Calculated properties

Calculations on the reaction C2H5* → H* + C2H4(g) (β-hydride elimination; the group's β H atom goes to the Si atom that bore the alkyl) at two neighbouring top atoms (Si-C2H5 and Si-H) on otherwise H-passivated 4H-SiC(0001) (surface supercell of 0.98 nm²) with transition-state theory on ωB97M-V//r²SCAN+rVV10 with a CCSD(T) cluster correction (remark: not checked against measurements) yield a log₁₀ of the first-order rate constant for barrier crossing at 1100 °C, in s⁻¹ of -1.1, a log₁₀ of the first-order rate constant for barrier crossing at 1350 °C, in s⁻¹ of 1.2 and a log₁₀ of the first-order rate constant for barrier crossing at 1600 °C, in s⁻¹ of 2.8.
With PBEsol + Landauer transport, we obtain for the contact between (111)-oriented fcc Cu and (110)-oriented Os<sub>2</sub>Al<sub>3</sub>-type Ru<sub>2</sub>Al<sub>3</sub> (stack given from the bottom upwards, 12:2 matched surface cells, coherency strain up to 2.6%, azimuthal misorientation 11° between successive crystals' close-packed rows) (remark: the same calculation in r2SCAN missed its lab check on sharp joins of pure metals; an idealized interface) an areal resistance of 1.63 fΩ m², a mean reflection coefficient for electrons arriving from the bottom Cu layer of 70.6 %, a ⟨R⟩ from the top Ru<sub>2</sub>Al<sub>3</sub> side of 36.1 % and a Landauer conductance per unit area of 0.3281 ×10¹⁵ S/m².
With CCSD(T)//ωB97X-D3(BJ), we obtain for the electron-attachment-induced cleavage of vapor-phase BH<sub>2</sub>(NCO) into neutral BH(NCO) and the atomic hydrogen anion (remark: not checked against measurements) an E<sub>th</sub> (thermochemical, 0 K) of 3.65 eV.
With ωB97M-V/SMD//B3LYP-D4, we obtain for the first transition state in the aqueous oxidation of the Si-Si bond of SiF3-SiH3 (a cluster model of silicon) by H2O2 (3 further explicit waters, etchant at 1 mol/L, multistep oxidation; at this point: Si-O forms) a Wiberg bond order between the central Si and the leaving Si of 0.92, an IAO atomic charge at the Si centre of 1.64 e, a net atomic charge of the leaving Si from IAO population analysis of 0.34 e and a Si-O WBO (bond being formed) of 0.22.
Calculations on an In atom (bonded to 5 O; to 6 O without the defect; 2.17 Å from the defect) at an O vacancy (charge +2; the missing O was bonded to 2 In, 1 Ga and 1 Zn; nearest metals Ga at 2.1 Å, In at 2.2 Å, In at 2.7 Å, Zn at 2.9 Å and Ga at 3.1 Å) in low-density a-InGaZnO<sub>4</sub> model with ρ = 4.75 g·cm⁻³ with r2SCAN (remark: such values missed their lab check, which had only other elements; a learned potential made the glass; includes a lasting rearrangement of the glass) yield a C_Q (e²qQ/h) of ¹¹⁵In of 385 MHz and an asymmetry parameter η of the electric field gradient tensor of 0.31.
With r2SCAN, we obtain for V_O defect in the interface region of Al<sub>2</sub>O<sub>3</sub> on Al<sub>0.25</sub>Ga<sub>0.75</sub>N(0001) (Al<sub>0.25</sub>Ga<sub>0.75</sub>N(000-1)/a-Al<sub>2</sub>O<sub>3</sub>, N face, interface 2, 4.7 Å into a-Al<sub>2</sub>O<sub>3</sub>, site coordinated by 3 Al) (remark: one site in one model; a lower structure may be missing; the same calculation in HSE06 missed its lab check) a Hubbard U of the defect level, U_eff, with q = +1 as the middle charge state of 0.41 eV.
Calculations on brookite TiO2 with 2 Y for Ti and 1 O vacancy in 16 formula units (lowest arrangement found, stress-free) with LDA (remark: the same calculation in r2SCAN+rVV10 missed its lab check; the rutile cell is partly reconstructed; the rutile cell can't hold a distortion that may lower it; the brookite cell is partly reconstructed; these methods wrongly put other TiO2 phases below rutile; the brookite cell's phonons weren't tested) yield a ΔE<sub>tot</sub> w.r.t. the rutile-type phase of -34.3 meV per formula unit.
Calculations on SiCl3N(C(CH3)(NCH3))(CH3) adsorbed on Si-terminated MnP-type RhSi(011) (axes b < a < c) with rev-vdW-DF2 (remark: this method missed its lab check; a lower, chelated state may have been missed) yield an E<sub>ads</sub> (negative if bound) of -1.29 eV and a formation energy against CH<sub>4</sub>(g), NH<sub>3</sub>(g), SiH<sub>4</sub>(g), HCl(g) and H<sub>2</sub>(g) of 0.17 eV.
Calculations on gaseous AsCl2(NEt2) (name: dichloro(diethylamino)arsine) with ωB97X-D3(BJ) yield a vibrational zero-point energy of 3.907 eV.
Calculations on *SiClF<sub>2</sub> → *SiF<sub>2</sub> + *Cl on NiSi<sub>2</sub>(111) (Si-terminated) with harmonic transition-state theory on RPBE//rev-vdW-DF2 yield a base-10 logarithm of the forward reaction rate constant in s⁻¹ at 200 °C of 1.9, a base-10 logarithm of the forward reaction rate constant in s⁻¹ at 300 °C of 3.7, a base-10 logarithm of the forward reaction rate constant in s⁻¹ at 400 °C of 5.0 and a log10 of the backward rate constant in site⁻¹ s⁻¹ at 300 °C and unit coverages of 5.3.
With ωB97X-D3(BJ), we obtain for gaseous ReO2Me (name: methyldioxorhenium) a Re partial atomic charge (Hirshfeld) of 0.58 e, a Hirshfeld charge on each O atom of -0.29 e and a Hirshfeld (stockholder) charge of the coordinated methyl group of -0.01 e.
Calculations on a C atom (in a molecule with no bond to the surface; bonded to 3 H and C; one of 8 alike) of intact adsorbed Hf(NEt2)4 on (101) surface of α-cristobalite SiO<sub>2</sub> with a single-silanol density of 4.9 nm⁻² (surface coverage 0.61 nm⁻²) with HSE06 ΔSCF on r²SCAN+rVV10 geometries (remark: not checked against measurements; at best metastable, as a reacted form is lower) yield a core-level C 1s binding-energy shift (relative to C bonded to 3 H and C in gaseous Hf(NEt2)4) of 0.29 eV.
With PBE0-D3(BJ), we obtain for the gas-phase reaction VI4 + H2O → VI3(OH) + HI (remark: not checked against measurements) a 298 K reaction enthalpy of 16.6 kJ/mol and a reaction entropy at 298 K and 1 bar of 21 J/(mol K).
With ωB97M-V//ωB97X-D3(BJ), we obtain for Br atom loss from gaseous AsBr₃ to form AsBr₂ (remark: not checked against measurements) a dissociation energy at 0 K of 2.44 eV.
Calculations on a free-standing ZrO<sub>2</sub> slab (parent phase: tetragonal P42/nmc, orientation: (100), cation layers: 8) (indexed with a = 3.6 Å, b = 3.6 Å, c = 5.2 Å, 3 × (O → 2 F) per 37 Å² surface cell on each side) with r²SCAN+rVV10 (remark: not checked against measurements; it may have no barrier to the lower form; only metastable) yield a deviation of the cation interplanar spacing d_1,2 from its bulk value (planes indexed from the higher-vacuum-level surface) of 10.6 %, a deviation of the cation interplanar spacing d_2,3 from its bulk value (planes indexed from the higher-vacuum-level surface) of -2.7 %, a deviation of the cation interplanar spacing d_3,4 from its bulk value (planes indexed from the higher-vacuum-level surface) of 2.5 %, a deviation of the cation interplanar spacing d_4,5 from its bulk value (planes indexed from the higher-vacuum-level surface) of -0.6 %, a deviation of the cation interplanar spacing d_5,6 from its bulk value (planes indexed from the higher-vacuum-level surface) of -1.1 % and a deviation of the cation interplanar spacing d_6,7 from its bulk value (planes indexed from the higher-vacuum-level surface) of 8.9 %.
Calculations on Al(CH3)2 adsorbed on Al-terminated θ-CuAl2(001) precovered with 2.2 acac per nm² (1.83 nm² cell, acac: acetylacetonate) with rev-vdW-DF2 (remark: this method missed its lab check on clean surfaces; the surface itself rearranges; the layer has a lower arrangement that the search missed) yield a formation energy with Al(s), CH<sub>4</sub>(g) and H<sub>2</sub>(g) as reference states of 0.71 eV.